Simulation summary

Ca2SrO3 (space group P-3m1, #164) by r2SCAN -> volume per atom 14.9 Å^3/atom
La5Cu5O13 (space group P4/m) by r²SCAN+U -> maximum on-site magnetic moment 0.78 Bohr magnetons, J_s 0.00 T, energy of the lowest non-ferromagnetic order relative to the ferromagnetic state -91.9 meV per magnetic atom
MoPO4 (space group P-1) by r²SCAN+U -> net magnetization 0.00 μ_B/atom
TaZn2Y2N5 (space group R-3m, #166) by r2SCAN -> heat of formation -0.92 eV/atom